First-principles data

RuSi in Pm-3m, cubic, freestanding 1.86 nm thick membrane with (110) surface orientation, made, 9-atomic-layer-thick film
functional: r2SCAN
remark: this method missed its lab check on elements' work functions
work function: 4.96 eV